First-principles data

crystal; symmetry; system; theory; result
Mg2Ni3Ir; P6_3/mmc, hexagonal; Mössbauer hyperfine parameters of 193Ir; r²SCAN; isomer shift against Ir metal (Ir) 1.27 mm/s
Ba2Ca2Bi3; C2/m, monoclinic; -; r2SCAN+rVV10; "energy above hull 45 meV/atom; cohesive energy 3.46 eV/atom; density 5.80 g/cm³; formation energy with spin-orbit coupling -1.079 eV/atom"
Th2H2TeSe2; R-3m, rhombohedral; -; r2SCAN+rVV10; mean electron mass 0.72 electron masses
ScMn3Rh4; Im-3m, cubic; -; r²SCAN; "nearest neighbours (Mn–Rh) 2.66 Å; nearest neighbours (Sc–Rh) 2.66 Å"